Calculated properties

Task: estimate the DFT-r2SCAN result for the (01-18) face of Zn2TeSe [R3m, No. 160].
Answer: surface energy per unit area 0.33 J m⁻²

Task: estimate the DFT-r2SCAN result for Cs4OsO4 [C2/m, No. 12].
Answer: E_f -1.41 eV atom⁻¹